r²SCAN run on Al-segregated Mo(110)/TiN(001) coincidence interface, most stable site, one solute atom per 0.84 nm², matched at 12:10 surface cells, rotated by 26.2°, TiN strained by -1.9% and -4.1% (remark: an idealized interface, with no sites tried inside the TiN) finished: nearest Mo neighbour distance from the Al solute = 2.62 Å, QTAIM charge of the Al solute = 1.08 e, Voronoi volume V_V of solute Al = 16.0 Å3
r²SCAN run on Al at the bcc Mo Σ11 (113)[1-10] symmetric tilt boundary, most stable site, one solute atom per 0.99 nm² finished: nearest Mo neighbour distance from the Al solute = 2.54 Å, QTAIM charge of the Al solute = 1.25 e, Voronoi volume V_V of solute Al = 14.7 Å3